Formula, Symmetry, Theory, Volume [Å3/atom]
SrMg, Pm-3m, DFT (PBEsol), 35.2